## HfNbCu2Sn4 in P4mm
r2SCAN results
shear modulus μ: 52.0 GPa
E-modulus: 135 GPa
Poisson's coefficient ν: 0.30
ρ_calc: 9.45 g/cc
hydrostatic bulk modulus: 112 GPa
universal elastic anisotropy (AU): 0.30

## Ru2NbSn in No. 139
r2SCAN results
imaginary dielectric function ε2 (interband only) at 3 eV: 34
imaginary dielectric function ε2 (interband only) at 5 eV: 11

## SrGe(PO4)2 in No. 12
r2SCAN + spin-orbit coupling results
spin splitting of the valence band: 0.00 meV
spin-splitting coefficient αVB: 0.00 eV Å
conduction band spin-splitting energy: 0.00 meV
spin-splitting parameter α of the conduction band: 0.00 eV Å

## delta-cadmium(II) iodate
r2SCAN+rVV10 results
electron effective mass me* along the b direction: 1.1 m_0
effective mass of electrons along the crystallographic c axis: 1.2 m_0
electron effective mass me* along the a direction: 5.5 m_0

## Fe5Ga2Al in No. 139
r2SCAN results
per-atom electron population of the occupied Fe(3d) states: 6.8
occupied Fe 3d band centre relative to EF: -2.70 eV
per-atom electron population of the occupied Ga(4s) states: 1.2
occupied Ga 4s band centre relative to EF: -7.68 eV
per-atom electron population of the occupied Ga(4p) states: 2.6
occupied Ga 4p band centre relative to EF: -4.22 eV

## rhombohedral molybdenum diboride
r2SCAN results
DOS(EF): 0.30 per eV per atom

## LiAuI2 in No. 166
r2SCAN+rVV10 results
effective mass of electrons in the (001) plane: 1.3 m_0
effective mass of electrons along the crystallographic c axis: 0.14 m_0

## CsSrGaF6 in No. 149
r2SCAN results
effective mass of electrons in the (001) plane: 0.60 m_0
effective mass of electrons along the crystallographic c axis: 0.57 m_0

## Pt7SnSb2 in I4/mmm
r2SCAN results
CIE 1976 lightness: 81
a*: 1
CIELAB b* (+ yellow, − blue): 4
C*: 4

## Sc10Sn3As3 in P-62m, 119Sn Mössbauer spectrum
r2SCAN results
isomer shift at Sn nuclei (CaSnO3 or SnO2 standard): 1.80 mm/s
QS(Sn): -0.92 mm/s
electric field gradient Vzz at Sn: 11.0 ×10²¹ V/m²
EFG asymmetry (Sn): 0.08

## half-Heusler HfPtSn
r2SCAN results
mean net atomic charge of Hf from Bader analysis: 1.81 e
mean net atomic charge of Pt from Bader analysis: -2.01 e
mean net atomic charge of Sn from Bader analysis: 0.19 e

## Ba5Co5O13Cl in No. 12
r2SCAN+U results
electron effective mass me* along the a direction: 7.3 m_0
electron effective mass me* along the b direction: 7.8 m_0

## CaB2O(OH)6·2H2O in P-1
r2SCAN+rVV10 results
electron effective mass along an axis tilted 16 degrees from [11−1]: 0.54 m_0
electron effective mass along an axis tilted 8 degrees from [101]: 0.57 m_0
electron effective mass along an axis tilted 22 degrees from [1−10]: 0.60 m_0

## Ti5Ir4Zn in No. 123
r2SCAN results
absorption cross section per unit volume of a small sphere in water from 400 to 700 nm: 11 μm²/μm³
absorption cross section per unit volume of a small sphere in water from 700 to 1350 nm: 6.3 μm²/μm³

## Hf3TiSn2C2 in No. 156
r2SCAN results
R(450 nm): 50 %
R(550 nm): 47 %
R(633 nm): 47 %
R(650 nm): 47 %

## NbVSi2As2 in No. 99
r2SCAN results
Nb 4d PDOS at EF (states/eV/Nb atom): 0.30
V 3d PDOS at EF (states/eV/V atom): 0.48
Si 3p PDOS at EF (states/eV/Si atom): 0.033
As 4s PDOS at EF (states/eV/As atom): 0.019
As 4p PDOS at EF (states/eV/As atom): 0.096